formula	functional	remark	Q ∥ [1-210] (incl. any defect formation) [eV]	Q ∥ [30-3-2] (incl. any defect formation) [eV]	change in diffusion activation energy from bulk to boundary (direction of lowest activation energy) [eV]	lowest grain-boundary diffusion activation energy relative to bulk, including the segregation energy [eV]
Mo diffusion along the (10-13)[1-210] symmetric tilt grain boundary in hcp Ru	RPBE	the same calculation in r2SCAN missed its lab check	3.06	4.48	-1.84	-2.07